Simulation summary

A substitutional antimony impurity at the mercury site in coloradoite (mercury telluride) (x_Sb = 25%) was studied in r2SCAN (remark: doubtful), where its refractive index at 193 nm equals 1.444.
Ca₄GeTe₅ (I4/mmm, tetragonal) was studied in r2SCAN, where its refractive index at 193 nm equals 1.693 and its extinction coefficient at 193 nm equals 1.994.
A substitutional nitrogen impurity at the oxygen site (next to 3 Ca and 3 Cd) in Ca₂CdO₃ (P3̄m1, trigonal) (substitution level 1/12) was studied in r2SCAN, where its refractive index at 193 nm equals 2.112 and its extinction coefficient at 193 nm equals 0.873.
Within PBEsol, B2 ruthenium aluminide (Pm3̄m, cubic) is found to have a refractive index at 193 nm of 2.811 and an extinction coefficient at 193 nm of 1.022.
Within PBEsol, RuPt₇Al₈ (Pm3̄m, cubic) is found to have a refractive index at 193 nm of 2.213 and an extinction coefficient at 193 nm of 1.748.
YCuMo₂O₈ (P1̄, triclinic) was studied in r2SCAN, where its refractive index at 193 nm equals 1.713 and its extinction coefficient at 193 nm equals 0.876.
Lu₄Te₃SO₃ (C2, monoclinic) was studied in PBEsol, where its refractive index at 193 nm equals 2.008 and its extinction coefficient at 193 nm equals 2.000.
Li₂RhGa (F4̄3m, cubic) was studied in r2SCAN (remark: doubtful: two programs disagree under PBEsol), where its refractive index at 193 nm equals 1.053.
Within SCAN, MgCdTe₂ (P4/mmm, tetragonal) (remark: doubtful) is found to have a refractive index at 193 nm of 1.520.
sodium thiophosphate (Pmn2₁, orthorhombic) was studied in HSE06 (remark: doubtful: two programs disagree under PBEsol), where its refractive index at 193 nm equals 2.143.
Lu₄Te₃S₂O₂ (C2, monoclinic) was studied in B1WC, where its refractive index at 193 nm equals 2.329 and its extinction coefficient at 193 nm equals 1.740.
W₄Ta₇Mo₅ (P4̄3m, cubic) was studied in r2SCAN (remark: doubtful), where its refractive index at 193 nm equals 1.314.
ZrCuIn (F4̄3m, cubic) was studied in PBEsol (remark: doubtful: two programs disagree under PBEsol), where its refractive index at 193 nm equals 1.332 and its extinction coefficient at 193 nm equals 2.461.
Within r2SCAN, PtBiAs (P2₁3, cubic) is found to have a refractive index at 193 nm of 1.328 and an extinction coefficient at 193 nm of 2.266.
A substitutional sulfur impurity at the tellurium site in Na₃TeF (Pm3̄m, cubic) (substitution level 1/8) was studied in PBEsol (remark: doubtful), where its refractive index at 193 nm equals 1.832 and its extinction coefficient at 193 nm equals 2.265.
Measurements on ZrO2 (phase not stated) find a refractive index of 2.2 (mean index). cotunnite-type zirconia was studied in PBEsol (remark: doubtful: two programs disagree under PBEsol), where its refractive index at 193 nm equals 3.368.